With SG4, we obtain for CsInTe2 (I-4m2) an average electron effective mass of 0.14 m₀. With GLLB-SC, we obtain for CdZn3S2Te2 (Pm) an average electron effective mass of 0.14 m₀. Calculations on Na3ClF2 (P-3m1) with PET-MAD-S 1.6 (machine-learned potential) yield a C44 of 30.32 GPa, an isotropic Poisson ratio (VRH) of 0.247, a speed of sound (longitudinal, polycrystalline) of 5.327 km s⁻¹, an isotropic aggregate VS of 3.087 km s⁻¹ and a Debye temperature from elastic constants of 412.4 K. Calculations on RbKNa2SeS (Imm2) with r2SCAN (remark: without LO-TO splitting) yield a highest Γ-point phonon frequency of 229 cm^-1. With r2SCAN, we obtain for cubic GaSb a lattice constant a of 6.132 angstrom, a density ρ of 5.516 g cm⁻³, an average nearest-neighbor distance of 2.655 angstrom, a distance from gallium to the closest atom in its first coordination shell of 2.655 angstrom and a distance from Ga to its farthest first-shell neighbor of 2.655 angstrom. In the lab, it shows a = 6.12 Å (zincblende, 293 K) and a density of 5.6137 g/cm³ (single crystal, 298 K). Calculations on La2Ti2O7 (C2/m) with r2SCAN yield a bulk modulus B0 of 92 GPa. With r2SCAN, we obtain for Na3SbS2Se2 (Fmm2) a ΔEf of -0.9 eV per atom. Calculations on Ca3La2 (R-3m) (at a pressure of 2 GPa) with HSE06 yield a D(E) averaged from about 0.2 eV below to about 0.2 eV above EF of 0.896 states/eV per atom. With HLE17, we obtain for Al5Bi2As2Sb (R3m) a computed E_gap of 0.2 eV. With r2SCAN, we obtain for Hg7Se3Te4 (R3m) a volume per atom of 33 Å^3/atom. Calculations on Ni2CuGa (P4/mmm) (strained +2.25% in shear between [110] and [001]) with r2SCAN yield an average nearest-neighbor distance of 2.469 angstrom, a distance from gallium to the closest atom in its first coordination shell of 2.469 angstrom and a distance from Ga to its farthest first-shell neighbor of 2.594 angstrom. With LDA, we obtain for NiZnAs (F-43m) a ΔEf of -0.3 eV per atom.